crystal  symmetry  case  theory  remark  migration barrier for diffusion within the (010) plane (without zero-point energy) [eV]  migration barrier for diffusion within the (010) plane (with zero-point energy) [eV]
orthorhombic zirconium disilicide (ZrSi2)  #63  interstitial O (O_i) diffusion  DFT-r2SCAN  not checked against measurements; an unconverged hop may be higher  0.75  0.72